Simulation summary

[HSE06+SOC] AgHg2InTe4 (I-42m, tetragonal), mobile holes (h⁺): maximum PF/τ at 900 K with a Seebeck coefficient of at least 100 μV/K in magnitude = 27 ×10¹⁰ W/(m K² s)
[r2SCAN] Fe2HfGe (Fm-3m, cubic): average phonon frequency = 208 1/cm, equivalent Debye temperature for the first phonon frequency moment = 398 K, maximum phonon gap = 0 1/cm, energy of zero-point lattice vibrations = 38.6 meV/atom, specific heat cv at 298 K = 0.252 kJ/(kg K)